{"compound": "Sn3GeO8", "space_group": "I-42m", "system": "-2.4% biaxial strain in the (001) plane", "method": "PET-MAD-S 1.6 (machine-learned potential)", "volume [Å³ per atom]": 11}